Calculated properties

We ran EAM (force field) on tetragonal Ta3Ni4 in I4/mmm, tetragonal (biaxially strained by -0.8% in the (110) plane) (remark: doubtful: it relaxed to a cell whose proportions differ from the given one's by over 8%) and found that its energy relative to the unstrained cell is 1.570 meV/atom and its mean in-plane stress, positive in tension is -2.358 GPa. When Cu2CdHfSe4 in I-42m (+0.5% uniaxial strain along [001]) is calculated with MACE-MPA-0 (machine-learned potential), the volume is 25.2 Å³ per atom. We ran WC on CsCl-type CoSi and found that its volume is 10.5 Å³ per atom. We ran TPSS on SnSbSe2 in P21/m (-1.5% biaxial strain in the (001) plane) and found that its calculated band gap is 0.00 eV. We ran rVV10 on Ca2FeO3Br in P4/nmm (remark: not the ground state) and found that its magnetic moment is 0.60 μB per atom. When La2Au6Zn in P-3m1 is calculated with HISS, the volume is 21.8 Å³ per atom. We ran r2SCAN on rock-salt GeC in Fm-3m, cubic and found that its density of states within about 0.2 eV of the Fermi level is 0.395 states/eV per atom, its mean Fermi velocity is 7.152 10⁵ m/s and its energy relative to the R3m structure is 925.8 meV/atom. When PtTe2 in P63mc is calculated with SevenNet-l3i5 (machine-learned potential) (remark: doubtful: it includes the strain energy of another functional's geometry), the formation energy is -0.40 eV per atom. Measurements on PtTe2 (P-3m1) find a formation enthalpy of -14 kcal/mol (298 K).